Simulation summary

Task: estimate the DFT-PBE result for Pt3In3BC in #38 (remark: doubtful).
Answer: density of states within about 0.2 eV of the Fermi level 0.343 states/eV per atom

Task: estimate the DFT-PBE result for CsLaNF in #160.
Answer: lattice constant a 3.855 Å, lattice constant c 21.51 Å, density 5.486 g/cm³, mean distance to the nearest neighbour 2.678 Å, shortest distance from La to its first shell of neighbours 2.407 Å and longest distance from La to its first shell of neighbours 2.407 Å

Q: What does DFT-PBE give for PtNi3Si4 (platinum nickel silicide) in #26?
A: The longest distance from Ni to its first shell of neighbours is 2.816 Å.

Q: What does rev-vdW-DF2 give for Al3As2Sb in #44?
A: The bulk modulus is 60 GPa.